* bromine atom adsorbed on the clean (100) facet of TiN, adsorbate surface density 0.86 × 10¹⁸ m⁻²: RPBE (remark: the same calculation in r2SCAN+rVV10 missed its lab check) E<sub>ad</sub> (negative values indicate attraction to the surface) -3.11 eV, E<sub>ads</sub> (vs. ½ Br<sub>2</sub>) -1.99 eV
* polar orthorhombic (Pca21) HfO2 with Ce on 18.8% of the cation sites, stress-free, one quasi-random Hf26Ce6O64 cell: HSE06 hybrid DFT ε<sub>r</sub>^S (static, mean) 25.1, static dielectric constant along the long a axis at fixed strain 21.2, static dielectric constant along b at fixed strain 25.9, ε<sub>33</sub>^S (static, polar axis c) 28.1
* gaseous MnCl(CO)3, name: tricarbonylchloromanganese: ωB97M-V//ωB97X-D3(BJ) rms radius of the added electron's orbital at the anion equilibrium geometry 1.5 Å
* adatom on Co(0001), added Co atom (originally bonded to 3 Co) carrying 2 Cl, in-plane supercell area: 1.31 nm2: r²SCAN+rVV10 q<sub>Bader</sub>(Co) 0.52 e, total ligand charge from Bader analysis -1.16 e, displacement of the Co atom away from the surface 0.08 Å, shortest Co-surface bond distance, d<sub>min</sub> 2.28 Å, number of bonds anchoring the cobalt atom to the surface that remain 4
* Ni(110) surface: r²SCAN+rVV10 vacuum work function 4.40 eV
* S substituting for Si at the coincidence interface of tetragonal MoSi2(110) with two sheets of graphene, solute coverage of one atom per 0.71 nm², surface unit cells matched 4:13, relative rotation 13.9°, 2.1% and 1.8% strain on graphene: RPBE+D4 (remark: the same calculation in r2SCAN missed its lab check; an idealized interface, with no sites tried inside the graphene) Δ(2γ_int) per solute atom in the Rice-Wang model, solute on the MoSi<sub>2</sub> fracture surface (negative = embrittling) -0.67 eV
* F at an interstitial site in amorphous In-Ga-Zn oxide (In:Ga:Zn = 3:1:2 at. ratio), site occupied as fluoride at defect charge -1, In cations 2.26, 2.27 and 2.48 Å from F, electron chemical potential at the CBM, ½F<sub>2</sub> reference state: DD-PBE0 (remark: a learned potential made the glass; not checked against measurements; one site in one model; includes a lasting rearrangement of the glass) energy required to form the defect in charge state -1 -3.05 eV
* gas-phase ion-pair formation e⁻ + SiH3(NEt2) → SiH3⁻ + NEt2⁺ (rearranged) + e⁻: r²SCAN-D4//ωB97X-D3(BJ) (remark: not checked against measurements) reaction threshold energy from thermochemistry at 0 K 7.37 eV
* Ga1 In1 O4 Zn1 [P2/m], complex formed by aluminum on the zinc site and an oxygen interstitial, cation-ordered supercell, global-minimum configuration found per charge state: HSE06 hybrid DFT (remark: not checked against measurements) relaxation volume for q = +1, E<sub>F</sub> at the VBM 9.7 Å³, defect relaxation volume in charge state +1 at E<sub>F</sub> = E<sub>CBM</sub> 13.4 Å³, strain derivative of the defect formation energy, dE_f/dε, for biaxial tension in the (001) plane, q = +1, E<sub>F</sub> at the VBM 32 meV/%, first derivative of the defect formation energy with respect to tensile strain, [100] uniaxial stress, q = +1, Fermi level pinned at the top of the valence band 29 meV/%
* intermediate complex on the reactant side of the transition state for the gas-phase insertion SiBr<sub>4</sub> + SiH<sub>2</sub> → SiH<sub>2</sub>BrSiBr<sub>3</sub>, in the singlet electronic state: PW6B95-D3(BJ)//ωB97X-D3(BJ) (remark: not checked against measurements) enthalpy change from the free reactants at 298 K -38.2 kJ mol⁻¹
* Al_5 on bare Ge(100)-p(2×2) with tilted (buckled) dimers, most stable configuration found, no reaction with the surface: r²SCAN+rVV10 (remark: this method missed its lab check; a much lower form may have been missed; rests on an intact structure that is metastable against reacting with the surface; the flat form isn't level) cluster binding energy per atom vs. separated adatoms on the surface (positive = bound) 0.55 eV, formation energy per atom relative to the bulk metal 0.18 eV, E<sub>bind</sub> per atom, free-atom reference (positive = stable) 3.56 eV, energy to split into supported clusters of 3 and 2 atoms -0.25 eV
* AlN(0001), with NH2 on three in four of the top Al atoms and NH3 on the rest, carrying the product of N-H* + Ru(EtCp)2 → N-Ru(EtCp)* + EtCpH, reaction Ru(EtCp)* + H2 → RuH* + EtCpH, 1.00 nm² periodic slab model: optB88-vdW//r²SCAN+rVV10 (remark: not checked against measurements; a higher saddle may lie on the way; the polar slab has an unscreened field; the precursor's own reaction is doubtful; the reference surface relaxed to a lower form) barrier height measured from the adsorbed state 1.38 eV, transition-state level, with the zero of energy at the separated reactants 1.27 eV
* wurtzite AlN with Er on 16.7% of the cation sites, stress-free, one quasi-random Al40Er8N48 cell: r2SCAN meta-GGA (remark: the same calculation in r2SCAN+rVV10 missed its lab check) thickness-extensional coupling factor squared, k_t² 9.6 %
* a free-standing (-101) film of 8 cation layers cut from monoclinic (P21/c) HfO2, with 1 × (3 O replaced by 2 N) on each face per 35 Å² cell: one-shot HSE06 on r²SCAN+rVV10 orbitals and geometries (remark: not checked against measurements; the k-mesh can miss a band edge) ionization energy averaged over both surfaces 7.06 eV, EA (average of both surfaces) 1.81 eV, computed electronic band gap (counting any surface states) 5.25 eV
* an isolated pair of neutral Ca and Cu atoms, lowest electronic state found, positive if the Cu end is positive: scalar-relativistic r²SCAN net electric dipole at a pair distance of 1.8 Å -0.68 D, net electric dipole at a pair distance of 2 Å -0.83 D, net electric dipole at a pair distance of 2.2 Å -1.13 D
* tetragonal ZrO<sub>2</sub>, potassium on the zirconium site, under the most favourable growth conditions for the dopant, Δμ_K = -2.27 eV and Δμ_Zr = -8.96 eV relative to the elemental phases: r²SCAN with HSE06 band edges (remark: not checked against measurements) ΔE<sub>f</sub>(q = -1) with the Fermi energy at the VBM 6.60 eV, ΔE<sub>f</sub>(q = -2) with the Fermi energy at the VBM 8.79 eV, ΔE<sub>f</sub>(q = -3) with the Fermi energy at the VBM 10.02 eV, ΔH<sub>f</sub> (E<sub>F</sub> = E<sub>VBM</sub> + E<sub>g</sub>/2) 1.45 eV
* amorphous mixed oxide of indium, gallium and zinc in the atomic proportions 5:1:6, O atom (bonded to 1 In and 3 Zn; 2.92 Å from the defect) at an O vacancy holding one H (charge +1; as H on metal; the missing O was bonded to 1 In, 1 Ga and 2 Zn; nearest metals Zn at 1.9 Å, In at 2.0 Å, Ga at 2.9 Å, Zn at 3.5 Å and Zn at 3.6 Å): r2SCAN meta-GGA (remark: not checked against measurements; a learned potential made the glass; includes a lasting rearrangement of the glass; without the cell's charged background, about 0.2 eV higher per unit of positive charge; with the core hole its sign may differ) O 1s binding energy shift in the initial-state approximation, relative to the O mean in the pristine film 0.06 eV, O 1s binding energy shift in the initial-state approximation, relative to the same atom without the defect 0.07 eV
* surface-bound NH<sub>2</sub> on the (211) facet of iridium, periodic surface cell of 1.09 square nanometres: optB88-vdW//rev-vdW-DF2 average formation energy per adsorbed species at 12.8 per square nanometre, relative to NH<sub>3</sub> and H<sub>2</sub> in the gas phase -0.14 eV
* Zr-doped rocksalt AlN with Zr on 18.8% of cation sites and charge-compensating cation vacancies on 6.25%, zero stress, one Al<sub>36</sub>Zr<sub>9</sub>N<sub>48</sub> special quasirandom structure (SQS): r²SCAN+rVV10 (remark: this method missed its lab check) energy relative to the wurtzite-type (B4) structure 178.4 meV per formula unit
* bare (110)-oriented molybdenum surface, surface Mo atom (bonded to 10 Mo, and to N of the adsorbate; 0.2 Å above the adsorbate-free surface's top heavy atom; one of 2 alike) beside intact adsorbed Hf(NMe2)4, adsorbed at a surface density of 0.89 × 10¹⁴ per cm²: PBEsol ΔSCF on r²SCAN+rVV10 geometries (remark: its lab check passed, but had no case like this) E<sub>B</sub>(Mo 3d5/2) (E<sub>F</sub> = 0, calibrated to one experimental line) 227.81 eV, Mo 3d5/2 relative binding energy (substrate line set to zero) -0.09 eV
* wurtzite AlN with Sc on 33.3% of the cation sites, (0001) film at 0% biaxial strain, one quasi-random Al32Sc16N48 cell, lowest unconstrained path found for polarization reversal in 48 formula units: r2SCAN meta-GGA (remark: not checked against measurements) ferroelectric switching energy barrier 59.3 meV per formula unit
* N–O bond scission of NO* to N* + O* over the Al/Sc termination of Al<sub>3</sub>Sc(111): harmonic transition-state theory on RPBE//rev-vdW-DF2 log10 of the forward rate constant in s⁻¹ at 200 °C 9.7, log10 of the forward rate constant in s⁻¹ at 300 °C 10.4, log10 of the forward rate constant in s⁻¹ at 400 °C 10.8, common logarithm of the rate constant of the back reaction in s⁻¹ per site, at 300 °C and unit coverages -18.4
* Ga-O bond cleavage by H<sub>3</sub>PO<sub>4</sub> in aqueous solution in Ga(OH)<sub>2</sub>(H<sub>2</sub>O)-OZn(OH)(H<sub>2</sub>O)<sub>2</sub> (a cluster model for In, Ga, Zn or Sn oxides such as IGZO or ITO), 3 additional explicit waters, etchant concentration 1 mol/L, via initial coordination of the entering group to the metal: PBE0-D3(BJ)/SMD//B3LYP-D4 (remark: this method missed its lab check; the change with temperature is unreliable; the metal has fewer neighbors than in many solids, so may react far more easily than its film; the metal may hold too few waters; ωB97M-V's barriers on metals are below measured ones; forms with a further bridge, which can be much lower, were left out) log10 of the per-bond transition state theory rate in s⁻¹ at 80 °C in 1 M etchant 5.6, log10 of the per-bond transition state theory rate in s⁻¹ at 160 °C in 1 M etchant 6.9
* the reaction CH3C(CH2)CH3* → CH3C(CH)CH3* + H* on Ru(10-15): rev-vdW-DF2 (remark: not checked against measurements) energy of reaction with all species adsorbed separately -0.08 eV